First-principles data

- intermetallic Fe₃Cd (Pm-3n): DFT-PBEsol net moment 1.78 μB per atom
- intermetallic MnFeCo₃Ni₃ (C2/m): DFT-PBEsol net moment 1.37 μB per atom
- lead rhodium fluoride PbRhF₆ (R-3), fixed SnRhF₆ cell: DFT-PBEsol net moment 0.12 μB per atom
- Ni2CoCuIn2 (P3m1), +3% biaxial strain in the (0001) plane, other dimensions held: TM net moment 0.23 μB per atom
- CsCl-type PuS: PBEsol+SOC net moment 2.71 μB per atom
- intermetallic Fe₂AgGa₃ (P4/mmm), ferromagnetic order: DFT (LDA) net moment 0.12 μB per atom
- Fe4IrPdGe2 (P-4m2): DFT-HSE06 (remark: doubtful: it relaxed to a cell whose proportions differ from the given one's by over 8%) net moment 1.48 μB per atom
- titanium platinum cobalt germanide TiPt₂CoGe₂ (P-6m2), under 3 GPa pressure: DFT-r2SCAN net moment 0.36 μB per atom
- Sr2RuMnO6 (P4/mcc): DFT-HSE06 net moment 0.58 μB per atom
- iron aluminum germanide Fe₂AlGe (Fmm2), AFM, alternating (001) planes: DFT-PBEsol (remark: doubtful) net moment 0.03 μB per atom
- iron nickel arsenide FeNiAs (P-62m), up-up-down magnetic order: PBEsol+SOC net moment 0.14 μB per atom
- C₁₄H₂₀CuF₁₂N₂O₂ (P2/c): r2SCAN+D3(BJ)-ATM net moment 0.02 μB per atom